HoMg2Co9 in R-3m, (0001) surface by r2SCAN -> work function 3.48 eV